Simulation summary

We ran GGA-PBEsol on LuSi2NbO8 in I-4m2 (+2.4% biaxial strain in the (100) plane) and found that its average electron effective mass is 2.01 m_e.

When ordered Hf0.2Zr0.8O2 in I4/m, tetragonal is calculated with DFT-LDA, the average electron effective mass is 0.77 m_e.

When AlNbO4 in Pbcn, orthorhombic (+2.4% biaxial strain in (001), no Poisson relaxation) is calculated with r²SCAN, the average electron effective mass is 1.13 m_e.

We ran GGA-PBEsol on ordered AlP0.75As0.25 in P-4m2, tetragonal and found that its average electron effective mass is 0.31 m_e.

We ran GLLB-SC on CsGeI2Br in Pmmm (+2% uniaxial strain along [100]) (remark: doubtful) and found that its average electron effective mass is 0.25 m_e.

When InAl2GaP3Sb in P1, triclinic (keeping the InAl2GaAs3Sb lattice) is calculated with GGA-PBEsol, the average electron effective mass is 0.07 m_e.

When B3NAs2 in Imm2, orthorhombic is calculated with r²SCAN, the average electron effective mass is 0.36 m_e.

We ran GGA-PBEsol on HfGeSi2O8 in P3m1, trigonal and found that its average electron effective mass is 0.67 m_e.

When CsPbI3 in P4/mbm is calculated with GGA-PBEsol, the average electron effective mass is 0.17 m_e.

We ran GGA-PBE on Li2PtH4 in I4/mmm and found that its average electron effective mass is 0.37 m_e.

We ran vdW-DF2 on W2MoO9 in Cmmm (-0.75% uniaxial strain along [010]) (remark: doubtful: the gap is so narrow that the bands may be inverted) and found that its average electron effective mass is 0.23 m_e.

We ran AM05 on RbLiTa2O6 in Fm-3m, cubic (at 2.5 GPa) and found that its average electron effective mass is 0.38 m_e.

We ran GGA-PBE on tetragonal ZrO2 and found that its average electron effective mass is 0.82 m_e.

When W2SeTe3 in P3m1 is calculated with rev-vdW-DF2, the average electron effective mass is 0.44 m_e.

When SnPtS4 in P-3m1, trigonal is calculated with PBE+D3(BJ), the average electron effective mass is 0.41 m_e.

When KLiBrI in R3m (at 1.5 GPa) is calculated with GGA-PBE, the average electron effective mass is 0.36 m_e.